* bixbyite indium(III) oxide in Ia-3, Nb replacing In (Nb_In), +2 charge state on the C2 indium site, excluding phonon scattering by free carriers: r2SCAN + T-matrix and Boltzmann transport (remark: this method missed its lab check on dopants that give free carriers; the defect's scattering is probably a little low) threshold defect concentration (lowering the lattice thermal conductivity at 300 K by 10%) 1.3e+20 cm⁻³
* wurtzite BeO in P63mc, Cr on Be's site, charge -1, 5 unpaired electrons, no free-carrier scattering, averaged over directions: HSE06 (partly with r2SCAN force constants) + T-matrix and Boltzmann transport (remark: the same calculation in r2SCAN missed its lab check on dopants that give free carriers; the defect's scattering is probably a little low; leaves out scattering by the defect's spin or reorientation) threshold defect concentration (lowering the lattice thermal conductivity at 300 K by 10%) 5.1e+18 cm⁻³, threshold defect concentration (lowering the lattice thermal conductivity at 300 K by 50%) 6.5e+19 cm⁻³
* alpha-gallium(III) nitride, interstitial Ni (Ni_i), isotropic average, +2 charge state, 2 unpaired spins, electron-phonon scattering not included: HSE06 (partly with r2SCAN force constants) + T-matrix and Boltzmann transport (remark: the same calculation in r2SCAN missed its lab check on dopants that give free carriers; the defect's scattering is probably a little low; leaves out scattering by the defect's spin or reorientation) threshold defect concentration (lowering the lattice thermal conductivity at 300 K by 10%) 6.7e+18 cm⁻³, threshold defect concentration (lowering the lattice thermal conductivity at 300 K by 50%) 1.1e+20 cm⁻³
* zinc-blende AlP in F-43m, Cu on Al's site, charge -2, no free-carrier scattering: PBEsol (partly with r2SCAN force constants) + T-matrix and Boltzmann transport (remark: the same calculation in r2SCAN missed its lab check on dopants that give free carriers; the defect's scattering is probably a little low) threshold defect concentration (lowering the lattice thermal conductivity at 300 K by 10%) 6.5e+18 cm⁻³, threshold defect concentration (lowering the lattice thermal conductivity at 300 K by 50%) 1.3e+20 cm⁻³
* c-boron arsenide, P replacing As (P_As), neutral charge state: r2SCAN + T-matrix and Boltzmann transport (remark: this method missed its lab check) threshold defect concentration (lowering the lattice thermal conductivity at 300 K by 10%) 1.1e+18 cm⁻³, threshold defect concentration (lowering the lattice thermal conductivity at 300 K by 50%) 1.2e+19 cm⁻³
* zinc-blende GaAs in F-43m, Au on Ga's site, charge -2, no free-carrier scattering: HSE06 (partly with r2SCAN force constants) + T-matrix and Boltzmann transport (remark: the same calculation in r2SCAN missed its lab check on dopants that give free carriers; the defect's scattering is probably a little low; from a small supercell, whose images affect the defect strongly) threshold defect concentration (lowering the lattice thermal conductivity at 300 K by 10%) 3.5e+18 cm⁻³, threshold defect concentration (lowering the lattice thermal conductivity at 300 K by 50%) 9.5e+19 cm⁻³
* diamond-cubic germanium, interstitial Au (Au_i), +1 charge state, excluding phonon scattering by free carriers: HSE06 (partly with r2SCAN force constants) + T-matrix and Boltzmann transport (remark: the same calculation in r2SCAN missed its lab check on dopants that give free carriers; rough, as an atom is too loosely held to be harmonic) threshold defect concentration (lowering the lattice thermal conductivity at 300 K by 10%) 2.6e+18 cm⁻³, threshold defect concentration (lowering the lattice thermal conductivity at 300 K by 50%) 5.9e+19 cm⁻³
* alpha-aluminum oxide, interstitial P (P_i), q = +3, without phonon-carrier scattering, orientational average: r2SCAN + T-matrix and Boltzmann transport (remark: this method missed its lab check on dopants that give free carriers; the defect's scattering is probably a little low) threshold defect concentration (lowering the lattice thermal conductivity at 300 K by 10%) 1.9e+19 cm⁻³, threshold defect concentration (lowering the lattice thermal conductivity at 300 K by 50%) 3.3e+20 cm⁻³
* cubic aluminum arsenide, P replacing As (P_As), neutral charge state: HSE06 (partly with r2SCAN force constants) + T-matrix and Boltzmann transport (remark: the same calculation in r2SCAN missed its lab check) threshold defect concentration (lowering the lattice thermal conductivity at 300 K by 10%) 1.4e+19 cm⁻³, threshold defect concentration (lowering the lattice thermal conductivity at 300 K by 50%) 2.3e+20 cm⁻³
* carbon in Fd-3m, interstitial F (F_i), +1 charge state, excluding phonon scattering by free carriers: r2SCAN + T-matrix and Boltzmann transport (remark: this method missed its lab check on dopants that give free carriers; rough, as an atom is too loosely held to be harmonic) threshold defect concentration (lowering the lattice thermal conductivity at 300 K by 10%) 3.5e+18 cm⁻³, threshold defect concentration (lowering the lattice thermal conductivity at 300 K by 50%) 4.9e+19 cm⁻³
* zinc-blende gallium(III) phosphide in F-43m, Na replacing Ga (Na_Ga), -2 charge state, excluding phonon scattering by free carriers: r2SCAN + T-matrix and Boltzmann transport (remark: this method missed its lab check on dopants that give free carriers; the defect's scattering is probably a little low) threshold defect concentration (lowering the lattice thermal conductivity at 300 K by 10%) 1.1e+18 cm⁻³, threshold defect concentration (lowering the lattice thermal conductivity at 300 K by 50%) 2.6e+19 cm⁻³
* indium gallium zinc oxide in R3m, Y replacing In (Y_In), ordered structural model, uncharged defect, orientation-averaged: PBEsol (partly with r2SCAN force constants) + T-matrix and Boltzmann transport (remark: the same calculation in r2SCAN missed its lab check; the real, disordered material conducts heat much less well) threshold defect concentration (lowering the lattice thermal conductivity at 300 K by 10%) 4.9e+20 cm⁻³
* zinc-blende BP in F-43m, La on B's site, neutral, La relaxed off the site: PBEsol (partly with r2SCAN force constants) + T-matrix and Boltzmann transport (remark: the same calculation in r2SCAN missed its lab check; from a small supercell, whose images affect the defect strongly; the force constants are rough) threshold defect concentration (lowering the lattice thermal conductivity at 300 K by 10%) 6.8e+17 cm⁻³, threshold defect concentration (lowering the lattice thermal conductivity at 300 K by 50%) 1.3e+19 cm⁻³
* zinc-blende indium(III) arsenide in F-43m, P replacing In (P_In), +2 charge state, excluding phonon scattering by free carriers: r2SCAN + T-matrix and Boltzmann transport (remark: this method missed its lab check on dopants that give free carriers; the defect's scattering is probably a little low; the host's gap nearly or wholly closes in this functional) threshold defect concentration (lowering the lattice thermal conductivity at 300 K by 10%) 1.5e+19 cm⁻³, threshold defect concentration (lowering the lattice thermal conductivity at 300 K by 50%) 2.9e+20 cm⁻³
* 4H-SiC in P63mc, interstitial Zn, 4H polytype, charge +2, no free-carrier scattering, averaged over directions: HSE06 (partly with r2SCAN force constants) + T-matrix and Boltzmann transport (remark: the same calculation in r2SCAN missed its lab check on dopants that give free carriers; the defect's scattering is probably a little low) threshold defect concentration (lowering the lattice thermal conductivity at 300 K by 10%) 2.1e+18 cm⁻³, threshold defect concentration (lowering the lattice thermal conductivity at 300 K by 50%) 4.6e+19 cm⁻³
* zinc-blende GeSi in F-43m, C replacing Ge (C_Ge), ordered structure, neutral charge state: HSE06 (partly with r2SCAN force constants) + T-matrix and Boltzmann transport (remark: the same calculation in r2SCAN missed its lab check; the real, disordered material conducts heat much less well) threshold defect concentration (lowering the lattice thermal conductivity at 300 K by 10%) 1e+19 cm⁻³, threshold defect concentration (lowering the lattice thermal conductivity at 300 K by 50%) 1.5e+20 cm⁻³
* β-silicon nitride in P63/m, Na replacing Si (Na_Si), q = -3, without phonon-carrier scattering, orientational average: PBEsol (partly with r2SCAN force constants) + T-matrix and Boltzmann transport (remark: the same calculation in r2SCAN missed its lab check on dopants that give free carriers; the defect's scattering is probably a little low; this method makes the pure crystal's conductivity far too high; a defect's relative effect may be much too large) threshold defect concentration (lowering the lattice thermal conductivity at 300 K by 10%) 2.5e+18 cm⁻³, threshold defect concentration (lowering the lattice thermal conductivity at 300 K by 50%) 3.4e+19 cm⁻³
* rutile stannic oxide in P42/mnm, Zn replacing Sn (Zn_Sn), q = -2, without phonon-carrier scattering, orientational average: HSE06 (partly with r2SCAN force constants) + T-matrix and Boltzmann transport (remark: the same calculation in r2SCAN missed its lab check on dopants that give free carriers; the defect's scattering is probably a little low; the change in the bonds probably reaches beyond the atoms calculated) threshold defect concentration (lowering the lattice thermal conductivity at 300 K by 10%) 5.4e+19 cm⁻³, threshold defect concentration (lowering the lattice thermal conductivity at 300 K by 50%) 7.4e+20 cm⁻³
* monoclinic hafnia in P21/c, Sc replacing Hf (Sc_Hf), q = -1, without phonon-carrier scattering, orientational average: PBEsol (partly with r2SCAN force constants) + T-matrix and Boltzmann transport (remark: the same calculation in r2SCAN missed its lab check on dopants that give free carriers; the defect's scattering is probably a little low; the host's anharmonic force constants fit less well than usual) threshold defect concentration (lowering the lattice thermal conductivity at 300 K by 10%) 1.6e+20 cm⁻³
* MgO in Fm-3m, Sb on Mg's site, charge +3, no free-carrier scattering: HSE06 (partly with r2SCAN force constants) + T-matrix and Boltzmann transport (remark: the same calculation in r2SCAN missed its lab check on dopants that give free carriers; the defect's scattering is probably a little low) threshold defect concentration (lowering the lattice thermal conductivity at 300 K by 10%) 1.9e+19 cm⁻³, threshold defect concentration (lowering the lattice thermal conductivity at 300 K by 50%) 2.5e+20 cm⁻³
* wurtzite AlN in P63mc, As on N's site, neutral, averaged over directions: r2SCAN + T-matrix and Boltzmann transport (remark: this method missed its lab check) threshold defect concentration (lowering the lattice thermal conductivity at 300 K by 10%) 2.8e+18 cm⁻³, threshold defect concentration (lowering the lattice thermal conductivity at 300 K by 50%) 5.3e+19 cm⁻³
* zinc-blende indium(III) phosphide in F-43m, Ge replacing In (Ge_In), +1 charge state, excluding phonon scattering by free carriers: r2SCAN + T-matrix and Boltzmann transport (remark: this method missed its lab check on dopants that give free carriers; the defect's scattering is probably a little low) threshold defect concentration (lowering the lattice thermal conductivity at 300 K by 10%) 1e+19 cm⁻³, threshold defect concentration (lowering the lattice thermal conductivity at 300 K by 50%) 1.5e+20 cm⁻³
* corundum-type gallium(III) oxide, As replacing Ga (As_Ga), q = +2, without phonon-carrier scattering, orientational average: PBEsol (partly with r2SCAN force constants) + T-matrix and Boltzmann transport (remark: the same calculation in r2SCAN missed its lab check on dopants that give free carriers; the defect's scattering is probably a little low) threshold defect concentration (lowering the lattice thermal conductivity at 300 K by 10%) 2.1e+20 cm⁻³
* zinc-blende gallium antimonide in F-43m, B replacing Ga (B_Ga), neutral charge state: HSE06 (partly with r2SCAN force constants) + T-matrix and Boltzmann transport (remark: the same calculation in r2SCAN missed its lab check) threshold defect concentration (lowering the lattice thermal conductivity at 300 K by 10%) 2.2e+19 cm⁻³, threshold defect concentration (lowering the lattice thermal conductivity at 300 K by 50%) 3.2e+20 cm⁻³